Within LDA (VWN), Cd2ZnS3 (cadmium zinc sulfide) (P3m1) is found to have a hole effective mass (harmonic mean over directions) of 0.291 m₀.
Within GFN1-xTB (tight binding), 2H-SiC (P63mc) (started as wurtzite) is found to have a ΔE relative to R3m of -546.7 meV/atom.